ordered Sn0.4Ge0.6Se0.4Te0.6 (Imm2, No. 44), +3% strain along the [001] axis, no transverse cell relaxation
functional: PET-OMat-S (machine-learned potential)
strain energy per atom: 2.762 meV atom⁻¹
σ (uniaxial, tension positive): 0.969 GPa

YAlGeO5 (Pbam, No. 55), (010) in-plane biaxial strain of +4.5%, no out-of-plane cell relaxation
functional: DFT-r2SCAN
average electron effective mass: 0.42 m₀